DFT results

## α-cristobalite SiO2 (101) slab, NH2 coverage 4.9 nm⁻², etch step (*O)3SiF + H2O(g) → (*O)2SiF(OH) + *OH (H2O breaking the Si-O back bond), 1.63 nm² surface cell
HSE06-D3(BJ)//r2SCAN+rVV10 results
remark: the surface is metastable, as it has a lower form
calculated gap of the thin slab with its surface states (before the step): 5.92 eV
highest occupied level of the slab (before the step, relative to vacuum): -6.62 eV
lowest unoccupied level of the slab (before the step, relative to vacuum): -0.70 eV
calculated gap of the thin slab with its surface states (at the transition state): 6.12 eV
calculated gap of the thin slab with its surface states (with the products adsorbed): 6.10 eV

## Ge(110), with one H on each top Ge atom, etch step (*Ge)(*GeH)2Ge(OH) + H2O(g) → (*Ge)(*GeH)Ge(OH)2 + *GeH2 (H2O breaking the Ge-Ge chain bond), 1.36 nm² cell
HSE06-D3(BJ)//r2SCAN+rVV10 results
remark: its k-points omit Γ, so the gap may be too wide
calculated gap of the thin slab with its surface states (before the step): 2.47 eV
highest occupied level of the slab (before the step, relative to vacuum): -5.30 eV
lowest unoccupied level of the slab (before the step, relative to vacuum): -2.84 eV
calculated gap of the thin slab with its surface states (at the transition state): 2.38 eV
calculated gap of the thin slab with its surface states (with the products adsorbed): 2.40 eV